When RuCuAl2 [P4/mmm, No. 123] is calculated with r2SCAN, the heat of formation is -0.57 eV per atom.